Computed values

LaTaO<sub>4</sub> (lanthanum orthotantalate) [P-4m2, No. 115] by SCAN → calculated band gap 2.35 eV
ordered In<sub>0.25</sub>Ga<sub>0.5</sub>Al<sub>0.25</sub>P [Pm, No. 6], +1.5% biaxial strain parallel to (010) by GFN1-xTB (tight binding) → V/N 23.4 Å^3/atom